We ran hybrid DFT (HSE06) on Ir replacing Ga in wurtzite gallium nitride (lowest-energy structure taken separately for each charge) (remark: not checked against measurements) and found that its V_rel (q = +2, E_F = VBM) is 5.1 Å³, its ΔV_rel (q = +2, E_F = E_C) is 17.3 Å³, its ∂E^f/∂ε_biax, (001) plane, tensile ε > 0, q = +2, E_F = VBM is -161 meV/% and its slope of defect formation energy vs. tensile strain, uniaxial stress along [100], charge +2, Fermi level at the valence band edge is -55 meV/%.

When the rearranged defect that began as N on Al's site in Al3Ir [P63/mmc] (begun on the 2b Al site) is calculated with DFT (r2SCAN) (remark: the lattice has imaginary phonons in one or more functionals; a host atom left its site as it relaxed; may depend on the cell's size), the point-defect relaxation volume from a 192-site supercell calculation is 4.6 Å³, the minimum interatomic distance between the defect atom and Al is 1.88 angstrom, the displacement of the N defect atom from its original site is 1.87 angstrom and the Bader charge on the N point-defect atom is -2.54 e.

When interstitial Ru in cubic BAs [F-43m] (in the lowest form on its migration path) is calculated with hybrid DFT (HSE06) (remark: not checked against measurements), the relaxation volume ΔV_rel of the 0 charge state is 15.6 Å³.

When interstitial Ag in α-Al2O3 [R-3c] (in its lowest form at each charge) is calculated with hybrid DFT (HSE06) (remark: the same atoms are lower as another defect; not checked against measurements), the V_rel (q = +3, E_F = VBM) is 20.8 Å³ and the ΔV_rel (q = +3, E_F = E_C) is 45.5 Å³.

We ran hybrid DFT (HSE06) on B on Ge's site next to Sb on Ge's site in diamond-cubic Ge [Fd-3m] (in its lowest form at each charge) and found that its relaxation volume ΔV_rel of the 0 charge state is -11.8 Å³, its strain derivative of the formation energy in charge state 0 under tensile biaxial strain in the (001) plane is 69 meV/%, its minimum ∂E_form/∂ε over orientations, uniaxial tension along [110] with lateral relaxation, charge state 0 is 30 meV/% and its dE_f/dε for uniaxial stress ∥ [110] (ε > 0 in tension, q = 0, max. over orientations) is 38 meV/%.

When interstitial N next to a vacancy of Al in Al3Y [P63/mmc] (in a hole beside the vacant site) is calculated with DFT (r2SCAN), the point-defect relaxation volume from a 288-site supercell calculation is 0.5 Å³, the minimum interatomic distance between the defect atom and Al is 1.87 angstrom, the d(N–vac) is 2.75 angstrom and the Bader charge on the N point-defect atom is -2.25 e.

When P replacing Zr in rock salt zirconium nitride is calculated with DFT-PBEsol (remark: not checked against measurements), the V_rel is -1.2 Å³, the dE_f/dε for biaxial strain in the (001) plane, tension positive is 33 meV/% and the formation energy change per unit tensile strain under [100] uniaxial stress is 14 meV/%.

When O replacing C paired with a Si vacancy in zinc blende silicon carbide (lowest-energy structure taken separately for each charge) is calculated with DFT (r2SCAN) (remark: not checked against measurements), the V_rel (q = +1, E_F = VBM) is 0.2 Å³, the ΔV_rel (q = +1, E_F = E_C) is -0.3 Å³, the minimum dE_f/dε over defect orientations for biaxial tensile strain in the (001) plane, q = +1, E_F at the VBM is -19 meV/%, the upper bound over defect orientations of the formation energy change per unit tensile biaxial strain in the (001) plane, charge +1, Fermi level at VBM is 5 meV/%, the dE_f/dε for uniaxial stress ∥ [110] (ε > 0 in tension, q = +1, E_F = E_VBM, min. over orientations) is -34 meV/% and the upper limit over orientations of the formation energy vs. tensile strain slope, uniaxial stress along [110], charge +1, Fermi energy at the valence band edge is 40 meV/%.

When Fe replacing Ge in rutile germanium dioxide [P4₂/mnm] (lowest-energy structure taken separately for each charge) is calculated with DD-r2SCAN (remark: not checked against measurements), the relaxation volume ΔV_rel of the 0 charge state is -1.5 Å³.

We ran hybrid DFT (HSE06) on La replacing Zr paired with Ta replacing Hf in HZO [Pc] (atomically ordered alloy, global-minimum geometry for each charge state q) (remark: not checked against measurements) and found that its V_rel (q = -1, E_F = VBM) is 12.1 Å³ and its ΔV_rel (q = -1, E_F = E_C) is 10.4 Å³.

When La replacing Hf paired with interstitial H in baddeleyite-type hafnium oxide (lowest-energy structure taken separately for each charge) is calculated with DD-r2SCAN (remark: not checked against measurements), the V_rel (q = -2, E_F = VBM) is 17.1 Å³, the ΔV_rel (q = -2, E_F = E_C) is 14.6 Å³, the ∂E^f/∂ε_biax, (001) plane, tensile ε > 0, q = -2, E_F = VBM is -260 meV/% and the slope of defect formation energy vs. tensile strain, uniaxial stress along [100], charge -2, Fermi level at the valence band edge is -141 meV/%.

When a P-on-In antisite paired with Si replacing In in zinc blende indium phosphide (lowest-energy structure taken separately for each charge) is calculated with DFT (r2SCAN), the V_rel (q = +1, E_F = VBM) is -24.9 Å³, the ΔV_rel (q = +1, E_F = E_C) is -11.2 Å³, the minimum dE_f/dε over defect orientations for biaxial tensile strain in the (001) plane, q = +1, E_F at the VBM is 11 meV/%, the upper bound over defect orientations of the formation energy change per unit tensile biaxial strain in the (001) plane, charge +1, Fermi level at VBM is 139 meV/%, the dE_f/dε for uniaxial stress ∥ [110] (ε > 0 in tension, q = +1, E_F = E_VBM, min. over orientations) is -82 meV/% and the upper limit over orientations of the formation energy vs. tensile strain slope, uniaxial stress along [110], charge +1, Fermi energy at the valence band edge is 103 meV/%.

We ran DD-r2SCAN on Pd on Ga's site in zinc-blende GaP [F-43m] (in its lowest form at each charge) (remark: the spin is unsure; not checked against measurements) and found that its V_rel (q = -1, E_F = VBM) is -1.0 Å³, its ΔV_rel (q = -1, E_F = E_C) is 1.8 Å³, its minimum dE_f/dε over defect orientations for biaxial tensile strain in the (001) plane, q = -1, E_F at the VBM is -34 meV/%, its upper bound over defect orientations of the formation energy change per unit tensile biaxial strain in the (001) plane, charge -1, Fermi level at VBM is 27 meV/%, its dE_f/dε for uniaxial stress ∥ [110] (ε > 0 in tension, q = -1, E_F = E_VBM, min. over orientations) is -59 meV/% and its upper limit over orientations of the formation energy vs. tensile strain slope, uniaxial stress along [110], charge -1, Fermi energy at the valence band edge is 25 meV/%.

When Sb replacing Sn in tetragonal rutile tin dioxide (lowest-energy structure taken separately for each charge) is calculated with hybrid DFT (HSE06) (remark: not checked against measurements), the V_rel (q = +1, E_F = VBM) is -2.9 Å³, the ΔV_rel (q = +1, E_F = E_C) is 5.9 Å³, the ∂E^f/∂ε_biax, (001) plane, tensile ε > 0, q = +1, E_F = VBM is 45 meV/% and the slope of defect formation energy vs. tensile strain, uniaxial stress along [100], charge +1, Fermi level at the valence band edge is 9 meV/%.

When the Sb–vacancy pair in diamond cubic silicon [Fd3̄m] (lowest-energy structure taken separately for each charge) is calculated with DD-r2SCAN (remark: the spin is unsure), the V_rel (q = -1, E_F = VBM) is -11.2 Å³, the ΔV_rel (q = -1, E_F = E_C) is -8.5 Å³, the ∂E^f/∂ε_biax, (001) plane, tensile ε > 0, q = -1, E_F = VBM is 88 meV/%, the dE_f/dε for uniaxial stress ∥ [110] (ε > 0 in tension, q = -1, E_F = E_VBM, min. over orientations) is -41 meV/% and the upper limit over orientations of the formation energy vs. tensile strain slope, uniaxial stress along [110], charge -1, Fermi energy at the valence band edge is 123 meV/%.

When interstitial I in orthorhombic nickel monosilicide [Pnma] (other low-lying configuration, I substitutes for an Si that moves to an Ni site, 5 Ni and 4 Si neighbours, Ni atoms off ideal positions, 0.26 Å from the nearest ideal Si site) is calculated with DFT (r2SCAN) (remark: rough, from a coarse k-mesh), the V_rel is 33.2 Å³.

When S replacing O paired with Zn replacing Ga in β-gallium oxide (lowest-energy structure taken separately for each charge) is calculated with DD-r2SCAN (remark: not checked against measurements), the V_rel (q = +3, E_F = VBM) is 18.8 Å³, the ΔV_rel (q = +3, E_F = E_C) is 40.4 Å³, the ∂E^f/∂ε_biax, (001) plane, tensile ε > 0, q = +3, E_F = VBM is -89 meV/% and the slope of defect formation energy vs. tensile strain, uniaxial stress along [100], charge +3, Fermi level at the valence band edge is 78 meV/%.

When interstitial P in trigonal ditantalum nitride [P3̄1m] (most stable site, P replaces N and kicks it off its lattice site, P bonded to 6 Ta, displaced N off-lattice) is calculated with DFT (r2SCAN) (remark: rough, from a coarse k-mesh), the V_rel is 15.3 Å³.

When P replacing Si paired with a Si vacancy in α-quartz silica (lowest-energy structure taken separately for each charge) is calculated with hybrid DFT (HSE06) (remark: depends on the cell's size; not checked against measurements), the relaxation volume ΔV_rel of the 0 charge state is -20.3 Å³.

When a Te vacancy in sphalerite zinc telluride (lowest-energy structure taken separately for each charge) is calculated with hybrid DFT (HSE06) (remark: not checked against measurements), the relaxation volume ΔV_rel of the 0 charge state is -12.8 Å³, the minimum dE_f/dε over defect orientations for biaxial tensile strain in the (001) plane, charge state 0 is 15 meV/%, the maximum dE_f/dε over defect orientations for biaxial tensile strain in the (001) plane, charge state 0 is 75 meV/%, the minimum ∂E_form/∂ε over orientations, uniaxial tension along [110] with lateral relaxation, charge state 0 is -1 meV/% and the dE_f/dε for uniaxial stress ∥ [110] (ε > 0 in tension, q = 0, max. over orientations) is 75 meV/%.

When interstitial vanadium in CuAu-type InGaAs₂ (ordered alloy, at the energy minimum of the migration path) is calculated with DFT (r2SCAN) (remark: not checked against measurements), the V_rel (q = +2, E_F = VBM) is 12.4 Å³ and the ΔV_rel (q = +2, E_F = E_C) is 43.2 Å³.

When Sr replacing La paired with interstitial H in rhombohedral lanthanum aluminate [R3̄c] (lowest-energy structure taken separately for each charge) is calculated with hybrid DFT (HSE06) (remark: rough, as the host's stress is far from linear; depends on the cell's size; not checked against measurements), the relaxation volume ΔV_rel of the 0 charge state is 3.1 Å³, the strain derivative of the formation energy in charge state 0 under tensile biaxial strain in the (001) plane is 111 meV/%, the minimum ∂E_form/∂ε over orientations, uniaxial tension along [100] with lateral relaxation, charge state 0 is -2 meV/% and the dE_f/dε for uniaxial stress ∥ [100] (ε > 0 in tension, q = 0, max. over orientations) is 46 meV/%.

When La replacing Zr paired with Y replacing Zr in m-zirconia (lowest-energy structure taken separately for each charge) is calculated with hybrid DFT (HSE06) (remark: the pair may not be bound; not checked against measurements), the V_rel (q = -2, E_F = VBM) is 20.7 Å³, the ΔV_rel (q = -2, E_F = E_C) is 21.8 Å³, the ∂E^f/∂ε_biax, (001) plane, tensile ε > 0, q = -2, E_F = VBM is -418 meV/% and the slope of defect formation energy vs. tensile strain, uniaxial stress along [100], charge -2, Fermi level at the valence band edge is -177 meV/%.

We ran DFT (r2SCAN) on Ag replacing Zn paired with interstitial Li in zincite (zinc oxide) (lowest-energy structure taken separately for each charge) (remark: not checked against measurements) and found that its V_rel (q = +1, E_F = VBM) is 12.4 Å³, its ΔV_rel (q = +1, E_F = E_C) is 14.0 Å³, its ∂E^f/∂ε_biax, (001) plane, tensile ε > 0, q = +1, E_F = VBM is -90 meV/%, its dE_f/dε for uniaxial stress ∥ [100] (ε > 0 in tension, q = +1, E_F = E_VBM, min. over orientations) is -41 meV/% and its upper limit over orientations of the formation energy vs. tensile strain slope, uniaxial stress along [100], charge +1, Fermi energy at the valence band edge is -15 meV/%.

When Ti replacing Be paired with a Be vacancy in wurtzite beryllium oxide (in the energetically most favorable arrangement on its migration route) is calculated with DFT-PBEsol (remark: a rival form or path lies close; not checked against measurements), the relaxation volume ΔV_rel of the 0 charge state is 8.1 Å³.

We ran hybrid DFT (HSE06) on Hf replacing Si paired with Mg replacing Si in β-silicon nitride (lowest-energy structure taken separately for each charge) (remark: not checked against measurements) and found that its relaxation volume ΔV_rel of the 0 charge state is 18.2 Å³, its strain derivative of the formation energy in charge state 0 under tensile biaxial strain in the (001) plane is -615 meV/%, its minimum ∂E_form/∂ε over orientations, uniaxial tension along [100] with lateral relaxation, charge state 0 is -310 meV/% and its dE_f/dε for uniaxial stress ∥ [100] (ε > 0 in tension, q = 0, max. over orientations) is -108 meV/%.

When interstitial C paired with a Ti vacancy in hexagonal pentatitanium trisilicide [P6₃/mcm] (one Ti removed from the 4d site) is calculated with DFT (r2SCAN) (remark: only metastable, as the same atoms are lower as a pair), the point-defect relaxation volume from a 192-site supercell calculation is -1.7 Å³, the minimum interatomic distance between the defect atom and Si is 1.84 angstrom and the d(C–vac) is 1.71 angstrom.

When interstitial C paired with an Al vacancy in tetragonal vanadium trialuminide [I4/mmm] (V_Al at Wyckoff 4d, D0₂₂ (Al3Ti-type)) is calculated with DFT (r2SCAN), the point-defect relaxation volume from a 256-site supercell calculation is 1.7 Å³, the minimum interatomic distance between the defect atom and V is 1.94 angstrom and the d(C–vac) is 2.05 angstrom.

We ran DFT (r2SCAN) on Si replacing La paired with Y replacing La in hexagonal lanthanum oxide [P3̄m1] (lowest-energy structure taken separately for each charge) (remark: not checked against measurements) and found that its V_rel (q = +1, E_F = VBM) is -7.7 Å³, its ΔV_rel (q = +1, E_F = E_C) is -7.4 Å³, its ∂E^f/∂ε_biax, (001) plane, tensile ε > 0, q = +1, E_F = VBM is 398 meV/% and its slope of defect formation energy vs. tensile strain, uniaxial stress along [100], charge +1, Fermi level at the valence band edge is 76 meV/%.

When Be replacing Ga paired with S replacing As in zinc blende gallium arsenide [F4̄3m] (lowest-energy structure taken separately for each charge) is calculated with DFT (r2SCAN), the relaxation volume ΔV_rel of the 0 charge state is -16.2 Å³, the strain derivative of the formation energy in charge state 0 under tensile biaxial strain in the (001) plane is 84 meV/% and the strain derivative of the defect formation energy under uniaxial tension along [110], charge state 0 is 41 meV/%.

We ran DFT (r2SCAN) on As on Se's site in zinc-blende ZnSe [F-43m] (in its lowest form at each charge) (remark: not checked against measurements) and found that its V_rel (q = -1, E_F = VBM) is -0.1 Å³, its ΔV_rel (q = -1, E_F = E_C) is -10.7 Å³, its ∂E^f/∂ε_biax, (001) plane, tensile ε > 0, q = -1, E_F = VBM is 0 meV/% and its slope of defect formation energy vs. tensile strain, uniaxial stress along [110], charge -1, Fermi level at the valence band edge is 0 meV/%.

We ran DD-r2SCAN on P replacing Si paired with P replacing Si in orthorhombic disilicon dinitride oxide [Cmc2₁] (lowest-energy structure taken separately for each charge) (remark: not checked against measurements) and found that its V_rel (q = -2, E_F = VBM) is 12.4 Å³, its ΔV_rel (q = -2, E_F = E_C) is -7.9 Å³, its ∂E^f/∂ε_biax, (001) plane, tensile ε > 0, q = -2, E_F = VBM is -209 meV/% and its slope of defect formation energy vs. tensile strain, uniaxial stress along [100], charge -2, Fermi level at the valence band edge is -33 meV/%.